DFT results

Within r2SCAN meta-GGA, Li2ScVSn2 [P-3m1] is found to have a bulk modulus B of 63 GPa.
Sr2CrSbO6 [Fm-3m] was studied in DFT (PBE), where its bulk modulus B equals 151 GPa.
Within r2SCAN meta-GGA, ThMn2Ge2 [I4/mmm] is found to have a bulk modulus B of 98 GPa.
Na2LiAlF6 [P21/c] was studied in r2SCAN meta-GGA, where its bulk modulus B equals 66 GPa.
TlAsO3 [P-31c] was studied in r2SCAN+rVV10, where its bulk modulus B equals 43 GPa.
TbMg7 [R-3m] was studied in DFT (PBE), where its bulk modulus B equals 37 GPa.
TaCrSi [Pnma] was studied in r2SCAN meta-GGA, where its bulk modulus B equals 186 GPa.
Within r2SCAN meta-GGA, Mg3UN4 [I4/mmm] is found to have a bulk modulus B of 163 GPa.